DFT results

At the r2SCAN level, TiLiB₄ (0001) (P6/mmm) shows a work function φ of 2.41 eV.